Computed values

Q: What does WC give for monoclinic ordered Hf$_{0.5}$Ti$_{1.5}$CoAu [Cm] (at a pressure of 5 GPa)?
A: The calculated energy gap is 0.0 eV.

Task: estimate the DFT-PBEsol result for NbMoCu3Al3 [Pmm2] (+1.2% uniaxial strain along [001]).
Answer: calculated energy gap 0.0 eV

Q: What does DFT-PBEsol give for Tl2SrZn2S4 [C2/m]?
A: The calculated energy gap is 1.8 eV.

Task: estimate the GLLB-SC result for tetragonal Ga$_3$BP$_4$ [I-42m] (chemically ordered, I-42m).
Answer: calculated energy gap 1.9 eV

Task: estimate the HSE06+D3 result for trigonal ordered Ga$_{0.625}$Al$_{0.375}$Se$_{0.625}$S$_{0.375}$ [P3m1] (uniaxial strain ∥ [1-100]: -0.75%).
Answer: calculated energy gap 1.9 eV

Task: estimate the LC-ωPBE result for monoclinic K$_4$LiCuAsSb [Cm].
Answer: calculated energy gap 5.7 eV

Q: What does DFT-PBEsol give for Sr2MnO3 [C2/c] (-1% biaxial strain in the (001) plane) (remark: not the ground state)?
A: The calculated energy gap is 0.2 eV.

Task: estimate the rev-vdW-DF2 result for trigonal Ca$_2$Al$_2$Te$_5$ [P-3m1] (+0.8% equibiaxial strain in (0001)).
Answer: calculated energy gap 0.3 eV

Q: What does AM05 give for tetragonal Rb$_5$AgO$_2$Se [P4/mmm]?
A: The calculated energy gap is 1.3 eV.

Task: estimate the DFT-HSE06 result for tetragonal RhCo$_4$Ga$_5$ [P4/mmm] (uniaxial strain ∥ [001]: +0.5%).
Answer: calculated energy gap 0.0 eV

Task: estimate the DFT-HSE06 result for rhombohedral Sc$_3$GaAl$_3$N$_7$ [R3m] (uniaxial strain ∥ [1-100]: +2%).
Answer: calculated energy gap 2.2 eV

Experimentally, unstrained SiO2 (quartz, P3121) has a band gap of 9.0 eV (approximate).
Task: estimate the PBE0@PBE result for beta-cristobalite SiO$_2$ [Fd-3m] (uniaxial strain ∥ [111]: +1.5%).
Answer: calculated energy gap 7.9 eV